Calculated properties

## diamond cubic Si (Fd-3m), Pt on Si's site next to interstitial C, charge -1, spin 1/2, about Cs symmetry, nucleus: Si with 4 Si at 2.34 to 2.36 Å, 5.27 Å from the atom with the most spin, mean of 2 alike
DD-PBE0 on HSE06 geometries results
net spin on the atom (in its Voronoi cell): 0.014 electrons